Formula; Symmetry; Theory; Minimum palladium–tin bond distance d_min [Å]; Minimum calcium–palladium bond distance d_min [Å]
Sn2Pd4Ca3; C2/m, no. 12; r²SCAN; 2.68; 2.98